First-principles data

Calculations on MoReS₂Se₂ [P6̄m2, no. 187] (uniaxial strain ε = +0.5% along [11̄00]) with PBE+D3(BJ) yield a density of states N(E) averaged over approximately E_F ± 0.2 eV of 0.402 states/eV per atom, a strain energy per atom of 0.205 meV/atom and a σ_uniaxial (tensile > 0) of 0.818 GPa.
With HSE06@PBE, we obtain for a free-standing 2D crystal of ordered WSe₁.₅S₀.₅ an ionization energy of 5.37 eV.
Calculations on gallium monophosphide (GaP) with LAK yield a theoretical E_g of 2.29 eV. In experiments on it, the band gap is 2.25 eV (zincblende, indirect).
With PBE+D3(BJ), we obtain for the indium gallium aluminum antimonide InGaAl₄Sb₆ [P3m1, no. 156] an electron band mass of 0.06 m0.